Calculated properties

Co3Si [P63/mmc, no. 194]
functional: r²SCAN
density: 8.03 g/cm³
energy above competing phases: 96 meV/atom
cohesive energy: 4.86 eV/atom
states at Fermi level: 0.57 per eV per atom

manganese monochloride (MnCl) [Cmcm, no. 63]
functional: r²SCAN+U+rVV10
density: 3.58 g/cm³
energy above competing phases: 358 meV/atom

LiFeO2 [P-4n2]
functional: r²SCAN+U
density: 4.40 g/cm³
energy above competing phases: 93 meV/atom
observed: LiFeO2 (cubic, Fm-3m): density = 4.368 g/cm³ (single crystal)

AcCrO3 [Pm-3m, no. 221]
functional: r²SCAN+U
density: 8.88 g/cm³
energy above competing phases: -164 meV/atom

chromium monoxide (CrO) [P4/mmm, no. 123]
functional: r²SCAN
density: 4.63 g/cm³
energy above competing phases: 270 meV/atom
cohesive energy: 4.91 eV/atom

aluminum orthoborate (AlBO3) [P213, no. 198]
functional: r²SCAN
density: 3.48 g/cm³
energy above competing phases: 168 meV/atom
cohesive energy: 6.45 eV/atom

KBa2SbO [P4/mmm]
functional: r²SCAN+rVV10
density: 4.96 g/cm³
energy above competing phases: -7 meV/atom
cohesive energy: 3.96 eV/atom

ScNi4Al [P-6m2, no. 187]
functional: r²SCAN
density: 6.47 g/cm³
energy above competing phases: 112 meV/atom
cohesive energy: 4.76 eV/atom
states at Fermi level: 0.71 per eV per atom